amorphous HfO2 with 6.7 OH per nm², ZrCl4 adsorbed on a full inhibitor layer of aniline (bound by aniline + OH* → C6H6N* + H2O; 4.2 per nm²), less one molecule per cell,, 1.19 nm² cell by transition-state theory on rev-vdW-DF2//r2SCAN+rVV10 (remark: not checked against measurements; one patch of a glass that a learned potential made; with estimated vibrations) => Arrhenius desorption activation energy of the intact molecule at 250 °C 1.29 eV, log10(k_des/s⁻¹) for molecular desorption at 150 °C 2.8, log10(k_des/s⁻¹) for molecular desorption at 250 °C 5.7, log10(k_des/s⁻¹) for molecular desorption at 350 °C 7.7